Relaxed structures from a DFT study of interstitial H at the threading edge (a-type) dislocation in GaN (P63mc)

They can include metastable forms and reference structures, such as a clean host or a free molecule. Learned potentials proposed many of the starting structures, and made any amorphous part.

The defect in the dipole's cell (Ga340HN340, net moment 1 μB), relaxed in r2SCAN:
681
Lattice="27.1075 0 -0.0001 1.6682 27.6389 -0.0003 0 0 10.3674" pbc="T T T"
Ga 19.441 0.163 0.003
Ga 22.794 0.174 0.001
Ga 16.054 0.327 0.004
Ga 26.214 0.364 0.002
Ga 12.656 0.538 0.001
Ga 2.519 0.554 0.002
Ga 5.914 0.709 0.001
Ga 9.271 0.706 0.001
Ga 17.818 2.94 -0.001
Ga 21.126 2.887 -0.001
Ga 0.717 3.099 -0.001
Ga 4.138 3.299 -0.001
Ga 7.6 3.474 0.001
Ga 2.957 20.056 0
Ga 12.316 20.11 0
Ga 6.07 20.155 0
Ga 9.199 20.173 0
Ga 7.616 22.916 -0.001
Ga 10.84 22.9 -0.001
Ga 22.781 24.994 0.013
Ga 19.306 25.172 0.011
Ga 26.289 25.264 0.005
Ga 15.901 25.413 0
Ga 2.587 25.461 0.002
Ga 5.938 25.6 0
Ga 9.249 25.644 0
Ga 12.555 25.578 0
Ga 20.549 22.313 0.059
N 18.035 8.449 1.947
N 21.158 8.388 1.947
N 24.29 8.416 1.947
N 27.401 8.536 1.945
N 14.945 8.592 1.945
N 3.331 8.753 1.937
N 11.93 8.806 1.934
N 6.157 9.159 1.889
N 9.114 9.194 1.884
N 19.644 11.206 1.938
N 22.703 11.178 1.938
N 16.613 11.346 1.939
N 25.753 11.271 1.939
N 1.65 11.476 1.937
N 13.622 11.551 1.936
N 4.583 11.786 1.922
N 10.688 11.829 1.92
N 7.632 11.928 1.916
N 21.183 13.957 1.927
N 24.205 14 1.929
N 18.179 14.094 1.931
N 27.195 14.203 1.935
N 15.2 14.311 1.937
N 3.054 14.472 1.934
N 12.224 14.53 1.933
N 6.095 14.633 1.931
N 9.178 14.65 1.93
N 22.687 16.71 1.911
N 19.724 16.812 1.916
N 25.654 16.912 1.929
N 16.766 17.07 1.935
N 1.515 17.186 1.938
N 13.77 17.263 1.937
N 4.555 17.353 1.938
N 7.638 17.419 1.938
N 10.724 17.387 1.938
N 21.258 19.499 1.865
N 24.083 19.581 1.908
N 18.395 19.812 1.931
N 27.01 19.894 1.938
N 15.385 19.993 1.939
N 2.96 20.064 1.942
N 12.313 20.118 1.944
N 6.069 20.158 1.944
N 9.198 20.176 1.945
N 25.026 22.508 1.94
N 28.266 22.706 1.948
N 19.445 0.141 1.972
N 22.791 0.145 1.972
N 16.052 0.305 1.968
N 26.214 0.328 1.965
N 2.518 0.52 1.965
N 12.655 0.51 1.966
N 5.912 0.687 1.97
N 9.269 0.687 1.97
N 17.819 2.92 1.964
N 21.127 2.87 1.963
N 24.444 2.915 1.964
N 0.718 3.067 1.963
N 14.461 3.074 1.964
N 4.137 3.265 1.968
N 11.055 3.28 1.968
N 7.599 3.464 1.981
N 19.517 5.629 1.957
N 22.765 5.619 1.957
N 16.257 5.717 1.958
N 26.038 5.69 1.958
N 2.26 5.849 1.962
N 12.945 5.884 1.962
N 5.681 6.121 1.973
N 9.531 6.161 1.972
N 20.546 22.362 1.96
N 17.287 22.627 1.954
N 4.388 22.841 1.952
N 14.058 22.797 1.953
N 7.616 22.908 1.953
N 10.837 22.893 1.953
N 22.789 24.963 1.988
N 19.296 25.17 1.974
N 26.294 25.231 1.969
N 2.59 25.431 1.961
N 15.894 25.39 1.963
N 5.937 25.579 1.961
N 9.247 25.627 1.962
N 12.553 25.56 1.962
H 21.236 20.477 2.189
Ga 19.464 2 2.593
Ga 22.787 2.005 2.592
Ga 16.106 2.146 2.592
Ga 26.166 2.164 2.594
Ga 12.716 2.349 2.595
Ga 2.467 2.354 2.596
Ga 5.897 2.542 2.599
Ga 9.299 2.544 2.598
Ga 21.137 4.715 2.591
Ga 17.867 4.766 2.591
Ga 24.414 4.76 2.591
Ga 0.632 4.9 2.592
Ga 14.56 4.911 2.591
Ga 4.026 5.096 2.598
Ga 11.176 5.116 2.596
Ga 7.593 5.325 2.635
Ga 19.577 7.471 2.592
Ga 22.733 7.46 2.592
Ga 25.886 7.528 2.592
Ga 16.439 7.557 2.592
Ga 1.9 7.67 2.594
Ga 13.344 7.707 2.592
Ga 4.929 7.881 2.594
Ga 10.34 7.916 2.591
Ga 21.165 10.223 2.59
Ga 18.087 10.287 2.59
Ga 24.255 10.25 2.591
Ga 15.049 10.434 2.589
Ga 27.319 10.373 2.591
Ga 3.222 10.59 2.588
Ga 12.056 10.644 2.586
Ga 6.141 10.951 2.587
Ga 9.139 10.978 2.585
Ga 19.645 13.032 2.586
Ga 22.705 13 2.587
Ga 25.756 13.098 2.588
Ga 16.627 13.183 2.586
Ga 1.651 13.312 2.588
Ga 13.643 13.394 2.586
Ga 4.616 13.597 2.589
Ga 10.672 13.637 2.588
Ga 7.641 13.724 2.588
Ga 21.177 15.762 2.582
Ga 24.223 15.809 2.581
Ga 18.172 15.92 2.576
Ga 27.217 16.031 2.588
Ga 15.208 16.154 2.585
Ga 3.081 16.297 2.59
Ga 6.113 16.449 2.59
Ga 12.215 16.355 2.589
Ga 9.175 16.466 2.59
Ga 22.685 18.484 2.57
Ga 19.73 18.615 2.557
Ga 25.647 18.719 2.591
Ga 16.829 18.915 2.585
Ga 1.486 19.018 2.59
Ga 13.815 19.097 2.588
Ga 4.54 19.18 2.591
Ga 7.639 19.245 2.59
Ga 10.742 19.215 2.59
Ga 18.861 21.624 2.558
Ga 26.753 21.71 2.592
Ga 15.624 21.816 2.581
Ga 2.816 21.889 2.589
Ga 12.422 21.949 2.587
Ga 6.02 21.988 2.589
Ga 9.223 22.008 2.589
Ga 20.955 24.126 2.575
Ga 24.626 24.305 2.6
Ga 17.531 24.446 2.584
Ga 28.055 24.524 2.591
Ga 14.181 24.628 2.588
Ga 4.3 24.67 2.59
Ga 7.603 24.743 2.59
Ga 10.884 24.729 2.59
Ga 22.776 26.86 2.593
Ga 19.378 27.007 2.587
Ga 26.214 27.065 2.594
Ga 15.975 27.223 2.592
Ga 2.524 27.261 2.593
Ga 5.914 27.419 2.593
Ga 12.596 27.402 2.592
Ga 9.258 27.472 2.593
Ga 7.646 8.445 2.715
Ga 23.86 21.26 2.719
N 21.139 4.73 4.55
N 17.87 4.782 4.55
N 24.415 4.778 4.55
N 19.58 7.47 4.539
N 22.732 7.461 4.539
N 25.881 7.528 4.537
N 16.449 7.552 4.537
N 1.884 7.663 4.532
N 13.366 7.694 4.531
N 4.898 7.858 4.522
N 10.378 7.888 4.519
N 7.65 8.153 4.508
N 21.165 10.213 4.533
N 24.26 10.24 4.533
N 18.082 10.273 4.532
N 15.043 10.414 4.531
N 27.328 10.357 4.531
N 3.234 10.571 4.527
N 12.05 10.624 4.525
N 6.158 10.907 4.504
N 9.127 10.937 4.501
N 19.636 13.013 4.524
N 22.711 12.985 4.525
N 25.774 13.077 4.526
N 16.612 13.159 4.526
N 1.671 13.291 4.528
N 13.628 13.37 4.528
N 4.635 13.572 4.521
N 10.658 13.613 4.519
N 7.644 13.703 4.516
N 21.175 15.74 4.513
N 24.247 15.782 4.512
N 18.155 15.894 4.514
N 27.233 16.013 4.526
N 15.196 16.129 4.528
N 3.096 16.278 4.528
N 12.203 16.335 4.528
N 6.12 16.433 4.527
N 9.171 16.451 4.527
N 22.701 18.442 4.477
N 19.743 18.594 4.482
N 25.627 18.712 4.519
N 16.84 18.889 4.527
N 1.481 19.003 4.533
N 13.816 19.08 4.534
N 4.539 19.17 4.535
N 7.639 19.237 4.535
N 10.741 19.205 4.535
N 23.561 21.325 4.536
N 18.867 21.595 4.532
N 26.69 21.709 4.549
N 15.635 21.81 4.544
N 2.799 21.891 4.546
N 12.426 21.948 4.545
N 6.015 21.992 4.545
N 9.223 22.01 4.544
N 19.463 2.026 4.558
N 22.792 2.031 4.558
N 16.105 2.178 4.556
N 26.168 2.196 4.555
N 2.467 2.388 4.558
N 12.715 2.379 4.559
N 5.899 2.565 4.568
N 9.297 2.565 4.568
N 0.627 4.923 4.551
N 14.566 4.931 4.55
N 4.022 5.124 4.56
N 11.181 5.141 4.559
N 7.596 5.335 4.593
N 20.975 24.229 4.552
N 24.617 24.323 4.568
N 17.537 24.469 4.557
N 28.046 24.541 4.555
N 14.184 24.644 4.553
N 4.296 24.689 4.553
N 10.884 24.742 4.552
N 7.602 24.757 4.552
N 22.782 26.894 4.569
N 19.376 27.057 4.557
N 26.216 27.098 4.559
N 2.523 27.292 4.556
N 15.974 27.254 4.557
N 5.916 27.444 4.558
N 12.594 27.426 4.558
N 9.258 27.492 4.559
Ga 19.442 0.173 5.187
Ga 22.796 0.179 5.185
Ga 16.046 0.342 5.188
Ga 26.214 0.363 5.186
Ga 12.654 0.539 5.186
Ga 2.519 0.553 5.186
Ga 5.913 0.708 5.185
Ga 9.271 0.706 5.185
Ga 17.817 2.944 5.183
Ga 21.128 2.89 5.183
Ga 24.447 2.941 5.182
Ga 0.717 3.098 5.183
Ga 14.46 3.102 5.182
Ga 4.138 3.299 5.183
Ga 11.055 3.312 5.182
Ga 7.6 3.474 5.184
Ga 19.519 5.637 5.18
Ga 22.765 5.628 5.18
Ga 16.261 5.725 5.177
Ga 26.035 5.702 5.178
Ga 2.254 5.863 5.175
Ga 12.952 5.894 5.172
Ga 5.684 6.146 5.171
Ga 9.528 6.19 5.168
Ga 18.036 8.44 5.181
Ga 21.158 8.382 5.181
Ga 24.29 8.409 5.182
Ga 27.399 8.524 5.182
Ga 14.951 8.576 5.18
Ga 3.326 8.733 5.181
Ga 11.94 8.784 5.178
Ga 6.192 9.104 5.16
Ga 9.088 9.139 5.157
Ga 19.638 11.19 5.181
Ga 22.706 11.163 5.182
Ga 16.603 11.325 5.18
Ga 25.763 11.252 5.182
Ga 1.663 11.454 5.18
Ga 13.613 11.528 5.178
Ga 4.606 11.758 5.175
Ga 10.671 11.801 5.174
Ga 7.635 11.904 5.173
Ga 21.179 13.932 5.181
Ga 24.221 13.973 5.182
Ga 18.163 14.068 5.179
Ga 27.214 14.181 5.18
Ga 15.185 14.286 5.178
Ga 3.076 14.449 5.18
Ga 12.208 14.507 5.179
Ga 6.106 14.616 5.179
Ga 9.173 14.634 5.178
Ga 22.706 16.654 5.183
Ga 19.702 16.766 5.181
Ga 25.668 16.895 5.18
Ga 16.754 17.046 5.178
Ga 1.53 17.165 5.182
Ga 13.761 17.243 5.182
Ga 4.565 17.339 5.183
Ga 7.641 17.409 5.182
Ga 10.719 17.374 5.182
Ga 24.053 19.595 5.171
Ga 18.416 19.785 5.187
Ga 26.997 19.878 5.183
Ga 15.398 19.975 5.185
Ga 2.955 20.056 5.184
Ga 12.319 20.11 5.184
Ga 6.069 20.155 5.184
Ga 9.2 20.173 5.184
Ga 24.934 22.491 5.179
Ga 17.298 22.637 5.192
Ga 28.238 22.709 5.18
Ga 14.069 22.803 5.184
Ga 4.381 22.85 5.183
Ga 7.616 22.916 5.183
Ga 10.842 22.899 5.183
Ga 22.785 25.015 5.199
Ga 19.282 25.233 5.201
Ga 26.287 25.263 5.189
Ga 15.897 25.415 5.187
Ga 2.586 25.459 5.186
Ga 5.938 25.6 5.184
Ga 9.249 25.643 5.184
Ga 12.555 25.578 5.184
Ga 21.265 19.248 5.334
Ga 20.392 22.549 5.299
N 26.212 0.326 7.149
N 2.517 0.519 7.148
N 12.654 0.51 7.15
N 17.819 2.923 7.148
N 21.127 2.871 7.147
N 24.444 2.915 7.147
N 0.717 3.066 7.147
N 14.459 3.077 7.148
N 19.518 5.629 7.141
N 22.766 5.619 7.141
N 16.257 5.717 7.142
N 26.038 5.69 7.142
N 2.26 5.849 7.146
N 12.944 5.885 7.145
N 18.035 8.449 7.13
N 21.158 8.388 7.131
N 24.29 8.415 7.131
N 27.401 8.535 7.129
N 14.945 8.592 7.128
N 3.331 8.752 7.121
N 11.929 8.806 7.118
N 6.157 9.159 7.073
N 9.114 9.194 7.068
N 19.643 11.205 7.122
N 22.704 11.177 7.122
N 16.612 11.345 7.123
N 25.754 11.268 7.123
N 1.651 11.475 7.121
N 13.621 11.551 7.12
N 4.583 11.786 7.106
N 10.688 11.829 7.104
N 7.632 11.928 7.1
N 21.183 13.954 7.112
N 24.21 13.993 7.115
N 18.177 14.092 7.116
N 27.197 14.201 7.118
N 15.199 14.31 7.12
N 3.055 14.472 7.117
N 12.223 14.53 7.116
N 6.095 14.633 7.114
N 9.178 14.65 7.114
N 22.7 16.69 7.099
N 19.715 16.81 7.105
N 25.659 16.905 7.112
N 16.763 17.066 7.118
N 1.517 17.185 7.122
N 13.769 17.262 7.122
N 4.556 17.353 7.122
N 7.638 17.419 7.122
N 10.723 17.387 7.122
N 21.275 19.526 7.119
N 24.09 19.562 7.084
N 18.393 19.806 7.109
N 27.01 19.891 7.122
N 15.385 19.991 7.124
N 2.959 20.064 7.126
N 12.313 20.118 7.127
N 6.069 20.158 7.128
N 9.198 20.176 7.128
N 20.493 22.445 7.123
N 24.988 22.492 7.129
N 17.291 22.622 7.137
N 28.253 22.701 7.133
N 4.384 22.839 7.136
N 14.059 22.796 7.136
N 7.614 22.907 7.137
N 10.837 22.893 7.137
N 2.587 25.429 7.145
N 15.894 25.39 7.147
N 5.936 25.578 7.145
N 9.246 25.627 7.146
N 12.552 25.56 7.145
N 19.444 0.146 7.156
N 22.792 0.147 7.156
N 16.048 0.314 7.152
N 5.912 0.687 7.153
N 9.269 0.687 7.154
N 4.137 3.264 7.151
N 11.054 3.28 7.152
N 7.599 3.464 7.165
N 5.681 6.121 7.157
N 9.531 6.161 7.156
N 22.785 24.972 7.173
N 19.287 25.198 7.163
N 26.289 25.225 7.153
Ga 19.464 2.003 7.777
Ga 22.788 2.006 7.777
Ga 16.104 2.151 7.778
Ga 26.166 2.163 7.777
Ga 12.716 2.349 7.779
Ga 2.466 2.354 7.78
Ga 5.897 2.542 7.783
Ga 9.298 2.544 7.782
Ga 21.138 4.716 7.775
Ga 17.867 4.768 7.775
Ga 24.415 4.76 7.775
Ga 0.631 4.899 7.776
Ga 14.559 4.913 7.775
Ga 4.026 5.096 7.782
Ga 11.176 5.116 7.78
Ga 7.593 5.325 7.819
Ga 19.577 7.471 7.775
Ga 22.733 7.46 7.776
Ga 25.887 7.528 7.776
Ga 16.439 7.557 7.775
Ga 1.901 7.67 7.778
Ga 13.344 7.707 7.776
Ga 4.929 7.881 7.778
Ga 10.34 7.916 7.775
Ga 21.165 10.223 7.775
Ga 24.255 10.25 7.775
Ga 18.087 10.287 7.775
Ga 15.048 10.434 7.774
Ga 27.32 10.372 7.776
Ga 3.223 10.589 7.772
Ga 12.056 10.644 7.77
Ga 6.141 10.95 7.77
Ga 9.139 10.978 7.769
Ga 19.644 13.032 7.771
Ga 22.705 13 7.772
Ga 25.759 13.095 7.773
Ga 16.626 13.183 7.771
Ga 1.652 13.311 7.771
Ga 13.643 13.393 7.769
Ga 4.617 13.596 7.773
Ga 10.671 13.637 7.772
Ga 7.641 13.724 7.772
Ga 21.176 15.765 7.764
Ga 24.23 15.803 7.774
Ga 18.171 15.922 7.769
Ga 27.22 16.029 7.771
Ga 15.207 16.152 7.769
Ga 3.082 16.297 7.774
Ga 6.113 16.449 7.774
Ga 12.214 16.355 7.773
Ga 9.174 16.466 7.774
Ga 22.671 18.486 7.772
Ga 19.762 18.646 7.766
Ga 25.644 18.715 7.774
Ga 16.834 18.911 7.768
Ga 1.485 19.018 7.774
Ga 13.815 19.096 7.773
Ga 4.539 19.18 7.774
Ga 7.639 19.245 7.774
Ga 10.742 19.215 7.773
Ga 18.881 21.601 7.757
Ga 26.728 21.704 7.773
Ga 15.628 21.815 7.767
Ga 2.809 21.888 7.771
Ga 12.422 21.948 7.77
Ga 6.018 21.988 7.772
Ga 9.222 22.008 7.772
Ga 20.954 24.156 7.797
Ga 24.619 24.296 7.786
Ga 17.534 24.442 7.769
Ga 28.052 24.52 7.775
Ga 14.182 24.627 7.772
Ga 4.298 24.67 7.773
Ga 7.602 24.743 7.774
Ga 10.884 24.728 7.773
Ga 22.777 26.866 7.779
Ga 19.372 27.022 7.783
Ga 26.212 27.062 7.777
Ga 15.975 27.223 7.777
Ga 2.523 27.259 7.777
Ga 5.914 27.418 7.776
Ga 12.596 27.402 7.776
Ga 9.258 27.472 7.777
Ga 7.646 8.444 7.899
Ga 23.779 21.235 7.88
N 19.463 2.02 9.743
N 22.791 2.028 9.742
N 16.108 2.169 9.741
N 26.168 2.196 9.738
N 2.467 2.388 9.742
N 12.716 2.378 9.743
N 21.139 4.728 9.734
N 17.87 4.78 9.734
N 24.414 4.777 9.733
N 0.627 4.924 9.734
N 14.567 4.928 9.735
N 4.022 5.124 9.743
N 11.182 5.14 9.743
N 19.58 7.469 9.723
N 22.732 7.461 9.723
N 25.88 7.528 9.721
N 16.449 7.551 9.721
N 1.883 7.664 9.716
N 13.367 7.693 9.715
N 4.898 7.858 9.706
N 10.379 7.888 9.703
N 7.65 8.153 9.692
N 21.165 10.214 9.717
N 24.259 10.241 9.717
N 18.083 10.273 9.716
N 15.045 10.414 9.715
N 27.326 10.359 9.716
N 3.233 10.571 9.711
N 12.05 10.623 9.709
N 6.158 10.907 9.688
N 9.127 10.937 9.685
N 19.638 13.016 9.709
N 22.709 12.988 9.709
N 25.768 13.084 9.712
N 16.615 13.163 9.711
N 1.67 13.291 9.712
N 13.628 13.369 9.712
N 4.634 13.572 9.704
N 10.658 13.613 9.703
N 7.643 13.703 9.699
N 21.174 15.746 9.695
N 24.229 15.8 9.705
N 18.167 15.904 9.706
N 27.231 16.012 9.71
N 15.195 16.127 9.712
N 3.096 16.277 9.712
N 12.203 16.334 9.712
N 6.119 16.433 9.711
N 9.171 16.451 9.711
N 22.669 18.487 9.686
N 19.752 18.614 9.688
N 25.634 18.709 9.705
N 16.825 18.882 9.711
N 1.484 19.002 9.717
N 13.81 19.079 9.718
N 4.541 19.17 9.719
N 7.638 19.237 9.719
N 10.739 19.204 9.719
N 23.608 21.324 9.716
N 18.807 21.592 9.717
N 26.706 21.709 9.73
N 15.621 21.812 9.729
N 2.805 21.891 9.728
N 12.421 21.949 9.728
N 6.016 21.992 9.728
N 9.221 22.01 9.728
N 17.534 24.468 9.74
N 28.049 24.542 9.739
N 14.182 24.645 9.737
N 4.297 24.689 9.736
N 10.883 24.743 9.735
N 7.602 24.758 9.735
N 26.216 27.098 9.742
N 2.524 27.293 9.74
N 15.975 27.253 9.741
N 5.916 27.445 9.742
N 12.594 27.426 9.742
N 9.258 27.493 9.742
N 5.899 2.565 9.752
N 9.297 2.566 9.752
N 7.597 5.335 9.777
N 20.987 24.156 9.768
N 24.625 24.323 9.752
N 22.781 26.883 9.755
N 19.383 27.028 9.751
Ga 6.192 9.104 10.344
Ga 9.088 9.139 10.34
Ga 21.264 19.626 10.287
Ga 24.446 2.94 10.366
Ga 14.463 3.098 10.366
Ga 11.056 3.311 10.365
Ga 19.519 5.636 10.364
Ga 22.764 5.628 10.364
Ga 16.262 5.724 10.361
Ga 26.034 5.702 10.362
Ga 2.254 5.863 10.358
Ga 12.953 5.893 10.356
Ga 5.684 6.146 10.354
Ga 9.529 6.19 10.352
Ga 18.036 8.44 10.364
Ga 21.158 8.383 10.365
Ga 24.289 8.41 10.365
Ga 27.398 8.525 10.366
Ga 14.951 8.576 10.364
Ga 3.326 8.733 10.365
Ga 11.941 8.783 10.362
Ga 19.639 11.193 10.364
Ga 22.705 11.166 10.365
Ga 16.605 11.327 10.363
Ga 25.761 11.256 10.366
Ga 1.662 11.455 10.364
Ga 13.613 11.527 10.361
Ga 4.606 11.757 10.359
Ga 10.672 11.8 10.357
Ga 7.635 11.904 10.356
Ga 21.179 13.943 10.361
Ga 24.213 13.986 10.364
Ga 18.169 14.077 10.36
Ga 27.213 14.181 10.364
Ga 15.186 14.286 10.361
Ga 3.076 14.449 10.363
Ga 12.209 14.507 10.363
Ga 6.106 14.616 10.363
Ga 9.173 14.633 10.362
Ga 22.68 16.706 10.355
Ga 19.723 16.809 10.35
Ga 25.665 16.894 10.362
Ga 16.756 17.044 10.36
Ga 1.529 17.164 10.365
Ga 13.761 17.242 10.364
Ga 4.565 17.339 10.366
Ga 7.641 17.408 10.366
Ga 10.719 17.374 10.366
Ga 24.062 19.59 10.35
Ga 18.401 19.782 10.359
Ga 27.001 19.879 10.363
Ga 15.392 19.977 10.365
Ga 24.961 22.492 10.351
Ga 17.296 22.637 10.365
Ga 28.247 22.711 10.361
Ga 14.064 22.804 10.366
Ga 4.383 22.851 10.366
